## Cd-doped 3C-SiC (F-43m) with 3.12% of the C sites substituted (1.5×10²¹ cm⁻³), periodic neutral impurities, r2SCAN lattice of the undoped host, spin-orbit coupling neglected
TASK on r2SCAN geometries results
remark: not checked against measurements; its carriers are neither clearly free nor bound
mean energy of the minority-spin Cd p level in the conduction band (above the valence band edge): 2.85 eV
bottom of the minority-spin Cd p level in the conduction band (above the valence band edge): 2.69 eV
top of the minority-spin Cd p level in the conduction band (above the valence band edge): 3.12 eV
filling of the minority-spin Cd p level in the conduction band: 0.0 %
share on Cd of the minority-spin Cd p level in the conduction band: 29 %